Formula, Case, Theory, Remark, P.E. w.r.t. the resting slab and a non-interacting projectile [eV]
"bare Si(100), with buckled dimers (p(2×2))", "one impact of a neutral 25 eV Ar atom, incident at 30° from the normal, on a line that passes 0.69 Å from Si at the top and 1.27 Å from Si 1.4 Å below the top, slab at 0 K, at the moment of the greatest force on the projectile", r²SCAN, "not checked against measurements; one trajectory, not a mean", 9.41